Q: What does r2SCAN give for an In atom (bonded to 5 O; to 6 O without the defect; 3.32 Å from the defect) at interstitial H (charge -1; as H on metal; nearest metals Zn at 1.6 Å, In at 1.8 Å, Zn at 3.0 Å, Ga at 3.2 Å and In at 3.3 Å) in a-InGaZnO4 (cooling rate 270 K/ps) (remark: not checked against measurements; a learned potential made the glass; usually not the lowest form at this charge; includes a lasting rearrangement of the glass; without the cell's charged background, about 0.2 eV higher per unit of positive charge; with the core hole its sign may differ)?
A: The In 1s XPS binding energy shift (initial-state approximation) referenced to the mean of all In sites in the defect-free film is -0.47 eV and the initial-state ΔBE(In 1s) vs. the same atom without the defect is -0.24 eV.